Simulation summary

formula & space group & method & volume [Å³/atom] \\
\hline
Sr$_2$HfSe$_4$ & P2$_1$/m & r²SCAN & 30.9 \\